compound; case; theory; remark; mean energy of the second-lowest majority-spin Nb d level in the conduction band (above the valence band edge) [eV]; bottom of the second-lowest majority-spin Nb d level in the conduction band (above the valence band edge) [eV]; top of the second-lowest majority-spin Nb d level in the conduction band (above the valence band edge) [eV]; filling of the second-lowest majority-spin Nb d level in the conduction band [%]; share on Nb of the second-lowest majority-spin Nb d level in the conduction band [%]
ZnO:Nb (P63mc, [Nb] = 2.6×10²¹ cm⁻³, 6.25% of Zn sites); periodically doped with neutral impurities, r2SCAN cell parameters from before doping, excluding SOC; TASK on r²SCAN geometries; not checked against measurements; 4.53; 4.30; 4.77; 0.0; 54
SnO2 (P42/mnm) doped on the Sn site at an atomic ratio Nb/(Nb + Sn) = 3.12% (8.6×10²⁰ cm⁻³); periodically doped with neutral impurities, r2SCAN cell parameters from before doping, excluding SOC; TASK on r²SCAN geometries; "not checked against measurements; dopant states pin the Fermi level, so the carrier count is an estimate"; 4.74; 4.52; 4.89; 0.0; 69
InGaZnO4 in the R3m structure with 25% Nb occupancy of the Zn positions (dopant density 3.1×10²¹ cm⁻³); host crystal with unmixed Ga and Zn layers at its undoped r2SCAN lattice constants, regularly spaced neutral dopants, without spin-orbit effects; TASK on r²SCAN geometries; "not checked against measurements; the valence band edge is ill-defined"; 5.40; 5.11; 5.60; 0.0; 63
P42/mnm phase of SnO2 containing 1.7×10²¹ niobium atoms per cm³ in place of 6.25% of its tin atoms; periodically doped with neutral impurities, r2SCAN cell parameters from before doping, excluding SOC; TASK on r²SCAN geometries; "not checked against measurements; dopant states pin the Fermi level, so the carrier count is an estimate"; 4.65; 4.37; 4.85; 0.0; 72